Simulation summary

Si₂N₂O, recoiling N atom, sinoite structure, axes c < b < a, bonded to 3 Si, 200-atom cell at 0 K, kicked about 3° off [001], 63° from pointing at a bonded neighbour, on a line that passes 0.2 Å from the N atom 4.8 Å ahead; r²SCAN molecular dynamics (remark: this method missed its lab check in oxides); displacement threshold T_d for residual damage of any type 59.0 eV; minimum recoil energy to create a vacancy–interstitial pair of either the recoiling atom or another atom 59.0 eV
AlF3, recoiling Al atom, α-AlF3 structure, bonded to 6 F, 176-atom cell at 0 K, kicked along [1 -0.14 -0.86 -0.18], 22° from pointing at a bonded neighbour, on a line that passes 0.5 Å from the F atom 4.1 Å ahead; r²SCAN molecular dynamics (remark: not checked against measurements); displacement threshold T_d for residual damage of any type 53.8 eV; minimum recoil energy to create a vacancy–interstitial pair of either the recoiling atom or another atom 53.8 eV
AlAs in F-43m, recoiling Al atom, bonded to 4 As, 144-atom cell at 0 K, kicked along [-1 -0.72 0.65], 11° from pointing at a bonded neighbour, on a line that passes 0.5 Å from the As atom 2.4 Å ahead; r²SCAN molecular dynamics (remark: not checked against measurements); displacement threshold T_d for residual damage of any type 21.6 eV; minimum recoil energy to create a vacancy–interstitial pair of either the recoiling atom or another atom 21.6 eV